With HSE, we obtain for the point defect Re_Al in AlN (net spin 5 μB at charge -1 and 4 μB at charge -2, in a metastable form at charge -2) a mass-weighted displacement ΔQ between the charge states (-1/-2) of 3.83 amu^½ Å and a largest displacement of an atom between the charge states (-1/-2) of 0.26 Å.
With HSE, we obtain for N_O near the Al2O3/Al0.25Ga0.75N(0001) interface (1.0 Å into the amorphous Al2O3 from interface 1, the Ga face, (0001), of Al0.25Ga0.75N against Al2O3, at a site bonded to 2 Al + 1 Ga) (remark: one site in one model; includes a wider rearrangement of the stack; not converged with the cell's size; this method missed its lab check; includes rebonding) a mass-weighted displacement ΔQ between the charge states (+2/0) of 15.5 amu^½ Å.